Computed values

rev-vdW-DF2//r²SCAN+rVV10 predicts that the reaction Ga(CH3)3(g) → Ga(CH3)2* + CH3* (dissociative adsorption) at the two atoms of one dimer (bare As and bare As) on clean GaAs(001)-c(4×4)β (the dimer is the middle one of its block, 1.28 nm² cell) (remark: r2SCAN+rVV10 missed its lab check on barriers) has an activation barrier (from the adsorbed state) of 1.36 eV, a transition-state energy (relative to the separated reactants) of 0.85 eV, a reverse barrier of 1.70 eV and an overall barrier (largest rise from any state to a later one) of 1.36 eV.